{"formula": "wurtzite AlN", "sg": "P63mc", "case": "Ti on Al's site next to Zn on Al's site, charge +1, spin 1/2, about Cs symmetry, nucleus: N with 4 Al at 1.89 to 1.90 Å, 2.93 Å from the atom with the most spin, mean of 2 alike", "xc": "r²SCAN on HSE06 geometries", "quadrupolar coupling constant CQ for nitrogen-14 [MHz]": 0.30, "spin density integrated over the atom's Voronoi cell [electrons]": 0.047}